Calculated properties

free-standing (111) slab of polar orthorhombic (Pca21) ZrO2 with 6 cation layers, polar axis c, with 1 × (OH⁻ added on the positive face and H⁺ added on the negative face), doped with 1 Si for Zr per 46 Å² cell, dopants in the outermost cation layer at the polarization's negative face
functional: r²SCAN+rVV10
remark: not checked against measurements; includes a lasting rearrangement of the host
Si solution energy E_sol (α-cristobalite as source, monoclinic ZrO2 as by-product): 0.722 eV per Si

gas-phase ion-pair formation e⁻ + Pt(MeCp)HMe2 → PtHMe2⁺ + MeCp⁻ + e⁻
functional: r²SCAN-D4//ωB97X-D3(BJ)
remark: not checked against measurements
minimum energy thermochemically required for the reaction at 0 K: 8.53 eV

reaction Mo(NH3)Cp2* → Mo(NH2)Cp2* + H* on Mo/N-terminated β-Mo2N(001)
functional: harmonic transition-state theory on r²SCAN+rVV10//rev-vdW-DF2
remark: the same calculation in rev-vdW-DF2 missed its lab check on barriers; an adsorbate's ring lies on the surface, and has nearly left its metal
log₁₀ of the forward rate constant kf (s⁻¹) at 200 °C: 5.3
log₁₀ of the forward rate constant kf (s⁻¹) at 300 °C: 6.5
log₁₀ of the forward rate constant kf (s⁻¹) at 400 °C: 7.3
log10 of the site-normalized backward rate constant in s⁻¹ at unit coverages, 300 °C: 1.1

amorphous InGaZnO4 of low density (4.75 g/cm³), O atom (neighbours Zn at 1.89 Å (which has 4 O), In at 2.07 Å (5 O), In at 2.23 Å (5 O)), defect-free, quenched sample 6, 1 eV broadening, energy scale calibrated to ZnO's measured peak
functional: r²SCAN with half a core hole
remark: not checked against measurements; a learned potential made the glass
X-ray absorption cross-section σ at O K-edge peak 1 of 3: 0.82 Mb
O K-edge absorption cross section at the 2nd of 3 peaks: 0.99 Mb
σ_peak (O K-edge XAS, peak 3 of 3): 0.81 Mb

S adatom on bare ZrN(100)
functional: RPBE
remark: the same calculation in r2SCAN+rVV10 missed its lab check on barriers; the program warned about an electronic state
adatom migration barrier for hopping in the most favorable direction: 0.115 eV

clean Si(001)-2×1, band of the Ge-H stretch of GeH2 bonded to Ge (one mode per cell) at the reacting site after the step Ge2H6(g) → Ge2H5* + H* (at the two atoms of one dimer (bare Ge and bare Ge)), 2.4 nm² cell
functional: GGA-PBEsol
remark: the product may have lower forms
ω_harm: 1942 1/cm

distorted, bare (100) slab of cubic TaN, N atom (bonded to H and 2 C, and to Ta of the surface) of intact adsorbed pyrrole, surface coverage 0.65 nm⁻²
functional: r²SCAN ΔSCF on r²SCAN+rVV10 geometries
remark: not checked against measurements; the thin slab distorts; the surface is metastable, as it has a lower form; the slab is probably too thin, so it may be 0.4 eV off
core-level N 1s binding-energy shift (relative to N bonded to H and 2 C in gaseous pyrrole, after adding the adsorbate-free surface's work function): -2.88 eV
initial-state part of the N 1s shift (relative to N bonded to H and 2 C in gaseous pyrrole, after adding the adsorbate-free surface's work function): -0.08 eV
final-state (screening) part of the N 1s shift (relative to N bonded to H and 2 C in gaseous pyrrole, after adding the adsorbate-free surface's work function): -2.80 eV

monoclinic hafnium(IV) oxide (space group P21/c), vacancy–C defect pair (V(O)–C(O)), on O bonded to 4 Hf at 2.20 Å on average and O bonded to 3 Hf at 2.08 Å on average, magnetization 1 μB per cell at charge -1 and 0 μB per cell at charge -2, not the lowest-energy form at charge -2
functional: r²SCAN
remark: this method missed its lab check
transition level ε(-/2-) measured from the VBM: 4.21 eV
transition level ε(-/2-) measured down from the CBM: 0.37 eV